Al<sub>7</sub>P<sub>4</sub>Sb<sub>3</sub> (R3)
functional: r2SCAN+SOC
electron effective mass: 0.32 electron masses

TiGe3C4 (R3m)
functional: PBEsol on HSE06 bands + SOC
electron mobility at 300 K (mean over directions): 152.7 cm²/(V s)
electron mobility at 300 K (in the basal plane): 217.5 cm²/(V s)
electron mobility at 300 K (along c): 23.12 cm²/(V s)
hole mobility at 300 K (mean over directions): 135.7 cm²/(V s)
hole mobility at 300 K (in the basal plane): 187.7 cm²/(V s)
hole mobility at 300 K (along c): 31.53 cm²/(V s)

PdAl2 (Fm-3m)
functional: GGA-PBEsol
volume: 17.0 Å³ per atom

Rb<sub>2</sub>ScInBr<sub>6</sub> (R-3)
functional: PET-MAD-S 1.6 (machine-learned potential)
volume: 36.8 Å³ per atom

Ca4PI5 (C2/m)
functional: HSE
calculated band gap: 3.00 eV

Li<sub>5</sub>AuCu<sub>4</sub> (Cmmm)
functional: GGA-PBEsol
density of states within about 0.2 eV of the Fermi level: 0.302 states/eV per atom

Ir2ZnZr (I4/mmm)
functional: BLYP
volume: 16.5 Å³ per atom

GeSc<sub>2</sub>STe<sub>3</sub> (R3m), -0.5% biaxial strain parallel to (0001)
functional: OFR2
density of states within about 0.2 eV of the Fermi level: 0.253 states/eV per atom